{"compound": "electron-impact ion-pair formation from gas-phase SiOF₂ giving SiOF⁺ and F⁻", "method": "CCSD(T)//ωB97X-D3(BJ)", "remark": "not checked against measurements", "E_th (thermochemical, 0 K) [eV]": 12.90}
{"compound": "clean Si(100)-p(2×2) with buckled dimers", "system": "etch step CH3F(g) → CH3 (on 1 Si) + F (on 1 Si) (CH3F breaking its C-F bond), 1.18 nm² cell", "method": "HSE06-D3(BJ)//r2SCAN+rVV10", "remark": "not checked against measurements; its electronic state is in doubt", "lowest reaction energy found among the sites, separated reactants to product [eV]": -3.73}
{"compound": "wurtzite Ga₀.₇₅Sc₀.₂₅N containing 4.17 at.% boron relative to total cations", "system": "stress-free, one quasi-random Ga34Sc12B2N48 cell, single domain", "method": "r2SCAN+rVV10", "remark": "not checked against measurements", "e33 [C/m2]": 1.46, "e31 [C/m2]": -0.51, "e15 [C/m2]": -0.24, "effective piezoelectric stress coefficient e31,f of a clamped film [C/m2]": -1.18}
{"compound": "MgO", "space_group": "Fm3̄m", "system": "V_O-mediated N_O diffusion, path: the lowest for long-range travel, charge +1", "method": "PBEsol", "remark": "not checked against measurements", "E_m [eV]": 2.43}
{"compound": "In-Ga-Zn oxide (amorphous, 4:1:1 metal atomic ratio)", "system": "O atom (bonded to 3 In and 1 Zn; 2.58 Å from the defect) at interstitial H (charge -1; as H on metal; nearest metals In at 1.8 Å, Zn at 2.1 Å, In at 2.6 Å, Zn at 2.8 Å and In at 3.0 Å)", "method": "r2SCAN", "remark": "such values missed their lab check; a learned potential made the glass; usually not the lowest form at this charge", "¹⁷O quadrupole coupling constant (C_Q) [MHz]": 2.29, "η (EFG)": 0.88}
{"compound": "Ta", "space_group": "Im3̄m", "system": "free-standing 0.65 nm diameter [100] nanowire, 6 atoms per repeat", "method": "r2SCAN", "average relaxation-induced bond strain with respect to the ideal as-cut geometry [%]": -4.5, "greatest width of the nanowire between atomic centres [angstrom]": 4.8}
{"compound": "bare Ru(0001)", "system": "reaction [C2H3O2]* + HfCl4 → Cl* + [C2H3O2]HfCl3* at a full inhibitor layer of acetic acid (bound by AcOH → C2H3O2* + ½ H2; 7.6 per nm²), 1.57 nm² cell, gas at 10 Pa", "method": "transition-state theory on rev-vdW-DF2//r2SCAN+rVV10", "remark": "not checked against measurements; a chelated product may be lower; a product has no bond to the surface, and might desorb; with estimated vibrations", "base-10 logarithm of the per-site net rate in s⁻¹ at 150 °C, assuming no competing reactions": -17.1, "base-10 logarithm of the per-site net rate in s⁻¹ at 250 °C, assuming no competing reactions": -14.0, "base-10 logarithm of the per-site net rate in s⁻¹ at 350 °C, assuming no competing reactions": -11.8}
{"compound": "aqueous cleavage of the Si-O bond of Si(OH)2(O⁻)-OSiH3 (a cluster model of SiO2 in an alkali) by HF", "system": "3 further explicit waters, etchant at 1 mol/L, associative path", "method": "DLPNO-CCSD(T)/CBS//B3LYP-D4 plus ωB97M-V/SMD solvation", "remark": "this method missed its lab check; the change with temperature is unreliable", "log10 of the pseudo-first-order Eyring rate constant per bond in s⁻¹ at 80 °C and 1 mol/L etchant": 6.5}
{"compound": "O_i defect in amorphous In-Ga-Zn oxide, cation ratio In:Ga:Zn = 1:1:2", "system": "at a site where it rests at charge 0 as a peroxide ion, with O bonded to Ga at 1.89 Å, Ga at 1.97 Å, and O bonded to Zn at 2.10 Å, In at 2.14 Å", "method": "HISS", "remark": "a learned potential made the glass; not checked against measurements, and a related check on crystals missed; a single hole may be bound too weakly; one site in one model; includes a lasting rearrangement of the glass", "trap depth E_c − E_t (2−/1−) [eV]": 1.72, "trap level E_t − E_v (2−/1−) [eV]": 1.75}
{"compound": "Cl-atom loss on electron ionization of gaseous HfCl₂(NH₂)₂ (products: HfCl(NH₂)₂⁺ + Cl + 2 e⁻)", "method": "PBE0-D3(BJ)//ωB97X-D3(BJ)", "remark": "not checked against measurements", "E_th (thermochemical, 0 K) [eV]": 11.74}
{"compound": "gas-phase electron-impact dissociative ionization SiH₄ + e⁻ → H⁺ + SiH₃ + 2e⁻", "method": "ωB97M-V//ωB97X-D3(BJ)", "remark": "not checked against measurements", "E_th (thermochemical, 0 K) [eV]": 17.37}
{"compound": "bare W(110)", "system": "reaction Zr(NMe2)4 → Zr(NMe2)3* + NMe2* (Zr(NMe2)4 = tetrakis(dimethylamido)zirconium) at a full inhibitor layer of bis(dimethylamino)dimethylsilane (bound by SiMe2(NMe2)2 → SiC4H12N* + C2H6N*; 1.3 per nm²), 1.48 nm² cell", "method": "r2SCAN+rVV10", "remark": "the inhibitors move aside, over an unknown barrier", "net Bader charge of the reacting Zr atom at the TS [e]": 2.33, "net Bader charge of the reacting N atom at the TS [e]": -1.19}
{"compound": "beta-Mn-type Mo₃Re₂C", "system": "r2SCAN structure", "method": "r2SCAN + SOC + Boltzmann transport with a constant relaxation time", "remark": "the same calculation in r2SCAN missed its lab check on Hall coefficients for a constant mean free path", "295 K ordinary Hall coeff. (low field, − for electrons, + for holes) [×10⁻¹⁰ m³/C]": 0.054}
{"compound": "Si₂N₂O", "space_group": "Cmc2₁", "system": "V_O, charge +1, spin 1/2, about Cs symmetry, nucleus: Si with 1 O at 1.62 Å and 3 N at 1.71 to 1.75 Å, 3.0 Å from the atom with the most spin, mean of 2 alike", "method": "HSE06", "remark": "this charge is never the stable one; the isotropic part lacks core polarization", "isotropic hyperfine interaction with the ²⁹Si nucleus [MHz]": -7.92, "anisotropic HF interaction constant b for ²⁹Si (defined by A∥ = a + 2b) [MHz]": -0.93}
{"compound": "reaction Ir(Cp)* → Ir(cyclo[CCHCHCHCH])* + H* on Ir(211)", "method": "harmonic transition-state theory on r2SCAN+rVV10//rev-vdW-DF2", "remark": "the same calculation in rev-vdW-DF2 missed its lab check on barriers", "log10 of the rate constant of the forward reaction in s⁻¹ at 200 °C": 7.8, "log10 of the rate constant of the forward reaction in s⁻¹ at 300 °C": 8.7, "log10 of the rate constant of the forward reaction in s⁻¹ at 400 °C": 9.4, "log10 of the reverse rate coefficient in s⁻¹ per surface site at 300 °C, for unit coverages of the reacting species": 5.0}
{"compound": "ZrO₂, polar orthorhombic phase (Pca21)", "system": "(011) film at +2% biaxial strain, single domain, axis 1 the long one and 3 along the polarization as counted from fluorite", "method": "r2SCAN", "remark": "not checked against measurements", "elastic stiffness constant C11 [GPa]": 234, "elastic stiffness constant C22 [GPa]": 352, "elastic stiffness constant C33 [GPa]": 357, "elastic stiffness constant C23 [GPa]": 108, "elastic stiffness constant C13 [GPa]": 55, "elastic stiffness constant C12 [GPa]": 82}
{"compound": "Ti-doped tetragonal HfO₂ (P42/nmc) with 6.25% of the cation sites substituted", "system": "clamped to the polar phase's (111) plane at 0% biaxial strain, in its own lowest orientation, one quasi-random Hf30Ti2O64 cell", "method": "PBEsol", "remark": "not checked against measurements", "pseudocubic short-axis length [angstrom]": 5.045, "intermediate-length cell edge in the pseudocubic setting [angstrom]": 5.075, "longest pseudocubic lattice parameter [angstrom]": 5.204}
{"compound": "monoclinic (P21/c) Hf0.5Zr0.5O2 with Sm on 18.8% of the cation sites and compensating vacancies on 4.69% of the O sites", "system": "stress-free, one quasi-random Hf13Zr13Sm6O61 cell", "method": "r2SCAN+rVV10", "density ρ [g/cm3]": 7.741, "effective polar optical phonon frequency [cm-1]": 327}
{"compound": "CH₃CH(CH₃)OH* dissociation into CH₃CH(CH₃)O* and H* on the Si-terminated C49-TiSi₂(021) surface (a < c < b)", "method": "harmonic transition-state theory on optB88-vdW//rev-vdW-DF2", "remark": "the same calculation in rev-vdW-DF2 missed its lab check on barriers", "log10 of the rate constant of the forward reaction in s⁻¹ at 200 °C": 9.7, "log10 of the rate constant of the forward reaction in s⁻¹ at 300 °C": 10.2, "log10 of the rate constant of the forward reaction in s⁻¹ at 400 °C": 10.5, "log10 of the reverse rate coefficient in s⁻¹ per surface site at 300 °C, for unit coverages of the reacting species": -3.1, "log10 of the reactive sticking probability at 300 °C": -0.8}
{"compound": "β-Si3N4(0001) with 6.0 OH and 6.0 NH per nm²", "system": "reaction C3H9Si* + H2O → C3H10OSi + H* at a full inhibitor layer of (dimethylamino)trimethylsilane (bound by SiMe3(NMe2) + H* → SiC3H9* + C2H7N; 2.0 per nm²), 1.50 nm² cell", "method": "HSE06-D3(BJ)//r2SCAN+rVV10", "remark": "r2SCAN+rVV10 missed its lab check on layers' densities and losses; the slab has a lower form", "activation barrier from the adsorbed state [eV]": 1.55, "E_TS relative to the separated reactants [eV]": 1.22, "reaction energy with the products still adsorbed, referenced to the separated reactants [eV]": -0.20, "reaction energy between isolated reactants and isolated products [eV]": 0.69, "energy required to desorb the gaseous product [eV]": 0.89}
{"compound": "In-Ga-Zn oxide (amorphous, 1:1:4 metal atomic ratio)", "system": "O atom (bonded to 1 Ga and 3 Zn at 1.92 to 2.24 Å), defect-free, quenched sample 1", "method": "LAK on r2SCAN geometries", "remark": "such values missed their lab check; a learned potential made the glass", "¹⁷O quadrupole coupling constant (C_Q) [MHz]": 1.72}
{"compound": "Pca2₁ Hf₀.₅Zr₀.₅O₂ with an uncompensated oxygen-vacancy concentration of 4.69% of the O sublattice", "system": "stress-free, one quasi-random Hf16Zr16O61 cell", "method": "HSE06", "remark": "not checked against measurements", "a-axis lattice parameter [angstrom]": 5.250, "b [angstrom]": 5.047, "lattice constant c [angstrom]": 5.048}
{"compound": "bare surface of noncrystalline InGaZnO₄", "system": "etch step *ZnCl + HCl(g) → *ZnCl-Cl + H (on 1 O) (HCl splitting its H-Cl bond; once the site has reacted with 1 HCl), at a site with one Zn that starts bonded to O at 1.96, O at 1.97, O at 2.05 and Cl at 2.30 Å, 1.16 nm² cell", "method": "rev-vdW-DF2//r2SCAN+rVV10", "remark": "not checked against measurements; a barrierless path may exist; one patch of a glass that a learned potential made; the reference surface relaxed to a lower form", "activation energy from the adsorbed state [eV]": 0.20, "TS energy relative to isolated reactants [eV]": -0.27, "reverse activation barrier [eV]": 0.51}
{"compound": "cubic GaAs", "system": "vacancy on As's site, charge +1, no free-carrier scattering", "method": "HSE06 (partly with r2SCAN force constants) + T-matrix and Boltzmann transport", "remark": "the same calculation in r2SCAN missed its lab check on dopants that give free carriers; the defect's scattering is probably a little low; a lower structure may have been missed; this charge state may not be the stable one", "defect concentration n_d that lowers κ_L by 10% at room temperature [per cm³]": 2.7e+18, "defect concentration n_d that lowers κ_L by 50% at room temperature [per cm³]": 4.4e+19}